First-principles data

A Si-for-P substitution (site 3 of 3) in In2NP (Cm, no. 8) (1 in 9) was studied in DFT-r2SCAN, where its lattice parameter along the a axis equals 14.36 Å, its unit cell dimension b equals 3.816 Å, its cell length c equals 9.228 Å, its average bond length at the dopant site (4 nearest neighbors) equals 2.528 Å and its relative change in volume per atom equals 0.296 %. Within DFT-r2SCAN, the (11-20) Al4AgCo2 surface (R3m, no. 160) (7.0 Å film) is found to have a theoretical band gap of 0.0 eV. A Hf-for-Y substitution (5-fold site) in Co2Y5Si (Fmmm, no. 69) (1 in 20) was studied in optB88-vdW, where its D(E) averaged from about 0.4 eV below to about 0.4 eV above EF equals 0.982 states/eV per atom. Within HSE03, Cr3Nb3C (Fd-3m, no. 227) (remark: doubtful: the average over energy may be far from the value at the Fermi level itself, and can even change the other way) is found to have a D(E) averaged from about 0.4 eV below to about 0.4 eV above EF of 0.434 states/eV per atom. Within DFT-PBEsol, a neutral Pd-site vacancy in Al4Ga2PdY (P4/mmm, no. 123) (32-atom cell, from the pure elements) is found to have an E_form of 3.1 eV. the (10-10) Cu7Pd2 surface (P-31m, no. 162) (7.8 Å film) was studied in DFT-HSE06, where its D(E) averaged from about 0.2 eV below to about 0.2 eV above EF equals 0.245 states/eV per atom. the (001) VTiGe surface (Pnma, no. 62) (16.0 Å film) was studied in DFT-r2SCAN, where its D(E) averaged from about 0.2 eV below to about 0.2 eV above EF equals 0.729 states/eV per atom. A Gd-for-Hf substitution (10-fold site) in Hf3Te2 (I4/mmm, no. 139) (1 in 15) was studied in PET-OMat-S (machine-learned potential) (remark: doubtful: it includes the strain energy of another functional's geometry), where its ΔE_sub equals 0.8 eV. the (110) FeAs4 surface (C2/m, no. 12) (10.5 Å film) was studied in DFT (LDA) (remark: doubtful: it includes the strain energy of another functional's geometry), where its E_surf equals 1.5 J m-2. Within DFT-HSE06, a N-for-O substitution (site 2 of 3) in SnHf2Pb3O9 (P3m1, no. 156) (1 in 18) is found to have a net μ_spin per cell of 1 Bohr magnetons. Within DFT-HSE06, the (010) Be2MgTe3 surface (Cc, no. 9) (6.3 Å film) is found to have an EA of 3.3 eV. Within DFT-PBEsol, Zn3CdS2Te2 (P3m1, no. 156) is found to have a θD^el of 242.2 K. Within DFT-PBEsol, a neutral O-site vacancy (site 1 of 5) in CrPO5 (Cc, no. 9) (28-atom cell) is found to have a theoretical HOMO-LUMO energy gap ΔEHL of 0.164 eV. Within rVV10, a Si-for-Ga substitution (site 3 of 4) in ordered GaSe0.25S0.75 (P-6m2, no. 187) (1 in 32) is found to have a ΔE_sub of 1.6 eV. Sc substituting for Ca (next to 12 Al and 4 Ca) in Ca3YAl8 (P3m1) (1 in 9) was studied in DFT-PBEsol, where its D(E) averaged from about 0.4 eV below to about 0.4 eV above EF equals 0.542 states/eV per atom. the (010) HgCsBrI2 surface (P2_1/m, no. 11) (6.7 Å film) was studied in DFT-PBEsol, where its IP equals 6.3 eV. Within DFT-HSE06, the (10-11) surface of Co4Pd (R-3m) (6.6 Å film) (remark: doubtful: the cells may be in different spin or electronic states, so their differences needn't come from the stated change) is found to have a total magnetic moment per atom of 1.7 μB/atom. the (110) Ir2TaTi surface (P4/mmm, no. 123) (4.1 Å film) was studied in DFT-PBEsol, where its work function φ equals 4.4 eV. the (100) NiTiGe2 surface (P4/nmm, no. 129) (3.7 Å film) was studied in DFT-PBEsol, where its work function φ equals 4.6 eV. A (0001) film of Au2Ag3 (about 12 Å thick ({111} on the underlying cubic axes), with Pd for the outermost Ag) was studied in TASK, where its D(E) averaged from about 0.2 eV below to about 0.2 eV above EF equals 0.490 states/eV per atom. Zr4NiGa (I422) was studied in DFT-HSE06, where its D(E) averaged from about 0.4 eV below to about 0.4 eV above EF equals 0.808 states/eV per atom. An I-for-Se substitution (next to 3 Cr and 1 Cu) in AlCr4CuSe8 (F-43m, no. 216) (12.5% I) was studied in DFT-r2SCAN, where its lattice parameter along the a axis equals 10.65 Å, its average bond length at the dopant site (4 nearest neighbors) equals 2.743 Å and its relative change in volume per atom equals 4.737 %. Within DFT (LDA), a (0001)-oriented slab of Ni2Co (about 12 Å thick ({111} on the underlying cubic axes), with Cu for the outermost Ni) is found to have a total magnetic moment per atom of 0.8 μB/atom. the (110) PtFeSc2 surface (P4/mmm, no. 123) (11.2 Å film) was studied in mBEEF, where its work function φ equals 3.7 eV.